Simulation summary

[r²SCAN+rVV10] a-Al2O3 with OH coverage of 7.2 nm⁻², surface Al atom (bonded to 5 O, and to O of the adsorbate; 1.9 Å below the adsorbate-free surface's top heavy atom) beside intact adsorbed Si(OEt)4, surface concentration Γ = 0.45 nm⁻² (remark: one small patch, and a learned potential made the glass; the surface is metastable, as it has a lower form): minimum bond distance r_min(Al–O) = 1.82 Å, length of the longest aluminum–oxygen bond = 2.16 Å, Al–O bond length to the adsorbate = 2.03 Å